DFT results

According to r²SCAN, tetragonal Sr2Au3Ga4Ge (space group #115) has a free-carrier plasma energy without interband screening of 4.74 eV, a minimum unscreened plasma energy over polarizations of 2.94 eV, a lowest plasmon energy of 12.53 eV, a negative of the ratio of the real to the imaginary part of the permittivity at 633 nm of 0.65, a solar absorptance at zero transmittance of 33 % and a visible transmittance T_vis at a film thickness of 10 nm of 30 %.
According to r²SCAN, MgHfAu2 (space group P4/mmm) has a free-carrier plasma energy without interband screening of 6.52 eV, a minimum unscreened plasma energy over polarizations of 6.04 eV, a lowest plasmon energy of 11.96 eV, a negative of the ratio of the real to the imaginary part of the permittivity at 633 nm of 0.68, a solar absorptance at zero transmittance of 33 % and a visible transmittance T_vis at a film thickness of 10 nm of 37 %.
At the r²SCAN level, Sc3NiB7 (space group Cmcm) shows a free-carrier plasma energy without interband screening of 2.92 eV, a minimum unscreened plasma energy over polarizations of 1.93 eV, a lowest plasmon energy of 20.10 eV, a solar absorptance at zero transmittance of 50 %, a visible transmittance T_vis at a film thickness of 10 nm of 34 % and a spectral width of the indefinite-permittivity range of 0.00 eV.
At the r²SCAN level, monoclinic Ca5MgCu4 (space group #12) shows a free-carrier plasma energy without interband screening of 3.92 eV, a minimum unscreened plasma energy over polarizations of 3.31 eV, a lowest plasmon energy of 9.75 eV, a negative of the ratio of the real to the imaginary part of the permittivity at 633 nm of 1.9, a solar absorptance at zero transmittance of 26 % and a visible transmittance T_vis at a film thickness of 10 nm of 54 %.
At the r²SCAN level, orthorhombic ScMgZn2 (space group #63) shows a free-carrier plasma energy without interband screening of 4.61 eV, a minimum unscreened plasma energy over polarizations of 3.89 eV, a lowest plasmon energy of 13.19 eV, a negative of the ratio of the real to the imaginary part of the permittivity at 633 nm of 0.37, a solar absorptance at zero transmittance of 38 % and a visible transmittance T_vis at a film thickness of 10 nm of 31 %.
According to r²SCAN, tetragonal Rh2MnAl (space group #123) has a free-carrier plasma energy without interband screening of 4.33 eV, a minimum unscreened plasma energy over polarizations of 4.10 eV, a lowest plasmon energy of 17.10 eV, a solar absorptance at zero transmittance of 46 %, a visible transmittance T_vis at a film thickness of 10 nm of 28 % and a spectral width of the indefinite-permittivity range of 0.00 eV.
According to r²SCAN, CoNi2Cu (space group P4/mmm) has a free-carrier plasma energy without interband screening of 6.72 eV, a minimum unscreened plasma energy over polarizations of 6.60 eV, a lowest plasmon energy of 11.33 eV, a negative of the ratio of the real to the imaginary part of the permittivity at 633 nm of 0.82, a solar absorptance at zero transmittance of 28 % and a visible transmittance T_vis at a film thickness of 10 nm of 24 %.
At the r2SCAN+rVV10 level, rhombohedral Sr2PdSi (space group #160) shows a free-carrier plasma energy without interband screening of 3.14 eV, a minimum unscreened plasma energy over polarizations of 1.03 eV, a lowest plasmon energy of 3.69 eV, a width of the transparency window above the plasmon of 0.00 eV, a negative of the ratio of the real to the imaginary part of the permittivity at 633 nm of 1.1 and a solar absorptance at zero transmittance of 41 %.
According to r²SCAN, orthorhombic Ti3MoZn (space group #63) has a free-carrier plasma energy without interband screening of 2.55 eV, a minimum unscreened plasma energy over polarizations of 2.14 eV, a lowest plasmon energy of 17.04 eV, a negative of the ratio of the real to the imaginary part of the permittivity at 633 nm of 0.12, a solar absorptance at zero transmittance of 37 % and a visible transmittance T_vis at a film thickness of 10 nm of 16 %.
According to r²SCAN, BaPd2Ga2Al (space group Cmcm) has a free-carrier plasma energy without interband screening of 3.57 eV, a minimum unscreened plasma energy over polarizations of 3.40 eV, a lowest plasmon energy of 11.92 eV, a negative of the ratio of the real to the imaginary part of the permittivity at 633 nm of 0.28, a solar absorptance at zero transmittance of 41 % and a visible transmittance T_vis at a film thickness of 10 nm of 32 %.
At the r²SCAN level, hexagonal CaAl2Ge2 (space group #194) shows a free-carrier plasma energy without interband screening of 1.51 eV, a minimum unscreened plasma energy over polarizations of 1.34 eV, a lowest plasmon energy of 14.42 eV, an interband transition threshold of 0.71 eV, a solar absorptance at zero transmittance of 58 % and a visible transmittance T_vis at a film thickness of 10 nm of 28 %.
At the r²SCAN level, monoclinic Sr2Au6InGa (space group #12) shows a free-carrier plasma energy without interband screening of 4.17 eV, a minimum unscreened plasma energy over polarizations of 2.89 eV, a negative of the ratio of the real to the imaginary part of the permittivity at 633 nm of 0.78, a solar absorptance at zero transmittance of 30 %, a visible transmittance T_vis at a film thickness of 10 nm of 31 % and a spectral width of the indefinite-permittivity range of 0.00 eV.
According to r²SCAN, CrCo2ZnC (space group P4/mmm) has a free-carrier plasma energy without interband screening of 3.57 eV, a minimum unscreened plasma energy over polarizations of 2.44 eV, a lowest plasmon energy of 17.16 eV, a solar absorptance at zero transmittance of 47 %, a visible transmittance T_vis at a film thickness of 10 nm of 24 % and a spectral width of the indefinite-permittivity range of 0.10 eV.
At the r²SCAN level, hexagonal BaAgSn (space group #194) shows a free-carrier plasma energy without interband screening of 3.66 eV, a minimum unscreened plasma energy over polarizations of 1.80 eV, a lowest plasmon energy of 2.71 eV, a width of the transparency window above the plasmon of 0.00 eV, a negative of the ratio of the real to the imaginary part of the permittivity at 633 nm of 0.66 and a solar absorptance at zero transmittance of 47 %.
According to r²SCAN, tetragonal AgAu5 (space group #123) has a free-carrier plasma energy without interband screening of 8.70 eV, a minimum unscreened plasma energy over polarizations of 8.02 eV, a negative of the ratio of the real to the imaginary part of the permittivity at 633 nm of 8.3, a solar absorptance at zero transmittance of 19 %, a visible transmittance T_vis at a film thickness of 10 nm of 64 % and a spectral width of the indefinite-permittivity range of 0.00 eV.
According to r²SCAN, tetragonal Pd6GaTe (space group #123) has a free-carrier plasma energy without interband screening of 3.03 eV, a minimum unscreened plasma energy over polarizations of 2.38 eV, a negative of the ratio of the real to the imaginary part of the permittivity at 633 nm of 0.21, a solar absorptance at zero transmittance of 38 %, a visible transmittance T_vis at a film thickness of 10 nm of 16 % and a spectral width of the indefinite-permittivity range of 0.00 eV.